Calculated properties

freestanding Hf0.5Zr0.5O2 membrane with (001) faces and 6 cation layers, derived from the polar oIII polymorph (Pca2_1), alternating hafnium and zirconium planes, polar c axis, 1 HCl taken up for every 26 Å² of each face, faces designated by the polarization as cut | r²SCAN+rVV10 (remark: not checked against measurements; the film left that phase as it relaxed, and what it became depends on the search) | mean bond length ⟨d⟩ between OH and its 2 cation neighbours on the face with negative bound charge: 2.07 Å | average Bader charge qB of OH bridging 2 cations on the negatively polarised face: -0.65 e